Calculated properties

CdAl4P4Se (space group R3m), neutral P vacancy (site 2 of 4), 40-atom cell, from the pure elements by WC (remark: doubtful: it includes the strain energy of another functional's geometry) -> formation energy 4.02 eV
BiSn$_{2}$Cu$_{3}$ (space group P6$_{3}$/mmc), (10$\bar{1}$0) facet, 7.3 Å thick film by hybrid DFT (HSE06) -> calculated band gap 0.00 eV
CoMoNb$_{2}$ (space group Fm$\bar{3}$m) by SevenNet-l3i5 (machine-learned potential) -> lowest optical phonon at the zone centre (negative if imaginary) -82.24 cm⁻¹
rubidium calcium hydride (RbCaH$_{3}$) (space group Pm$\bar{3}$m), Y$_{\mathrm{Ca}}$ defect, 1 in every 8 substituted by DFT (r2SCAN) -> lattice constant a 4.508 Å, mean distance from the doped site to its 6 nearest neighbours 2.198 Å, change in volume per atom -0.467 %
BiGaPt$_{5}$ (space group P4/mmm), Sb$_{\mathrm{Bi}}$ defect, 1 in every 4 substituted by DFT (r2SCAN) -> lattice constant a 3.970 Å, lattice constant c 7.675 Å, mean distance from the doped site to its 8 nearest neighbours 2.741 Å, change in volume per atom -1.019 %
Zr$_{5}$C$_{4}$N (space group C2/m) by HISS -> density of states within about 0.4 eV of the Fermi level 0.117 states/eV per atom
Ga$_{6}$PdPtBa$_{2}$ (space group R$\bar{3}$m), Vac$_{\mathrm{Pt}}^{0}$ defect, periodic cell with 40 atoms by HSE03 -> density of states within about 0.4 eV of the Fermi level 0.301 states/eV per atom
SnCu$_{2}$Au$_{2}$ (space group P4/mbm), Vac$_{\mathrm{Cu}}^{0}$ defect, vs. pure elements, 30 atoms/cell by DFT (PBEsol) (remark: doubtful) -> formation energy 0.19 eV
SnPd$_{3}$Mg$_{2}$ (space group C2/m) by vdW-DF-cx -> density of states within about 0.4 eV of the Fermi level 0.364 states/eV per atom
Al$_{2}$CuPd (space group P4/mmm), Cu$_{\mathrm{Pd}}^{0}$ defect, vs. pure elements, 32 atoms/cell by SevenNet-0 (machine-learned potential) (remark: doubtful: it relaxed to a cell whose proportions differ from the given one's by over 8%) -> formation energy 1.37 eV
SnNiPdTi (space group F$\bar{4}$3m) by r²SCAN-L (remark: doubtful: it includes the strain energy of another functional's geometry) -> formation energy -0.43 eV/atom
SnSc$_{6}$Mg (space group P$\bar{6}$m2) by rSCAN -> density of states within about 0.4 eV of the Fermi level 1.337 states/eV per atom
Pb$_{5}$S$_{2}$Se$_{3}$ (space group Immm) by hybrid DFT (HSE06) -> lattice constant a 4.302 Å, lattice constant b 6.099 Å, lattice constant c 21.54 Å, density 7.857 g/cm³, mean distance to the nearest neighbour 3.012 Å, shortest distance between two atoms 2.978 Å
IrRuY$_{8}$Se$_{6}$ (space group Immm) by DFT (r2SCAN) -> mean distance from Ru to its 6 nearest neighbours 2.752 Å
stannite-type CdCu$_{2}$GeTe$_{4}$, Mg$_{\mathrm{Cu}}$ defect, 1 in every 8 substituted by DFT (PBEsol) -> substitution energy -0.87 eV
Cd$_{2}$LaCa (space group Fm$\bar{3}$m) by DFT (PBEsol) -> density of states within about 0.4 eV of the Fermi level 0.700 states/eV per atom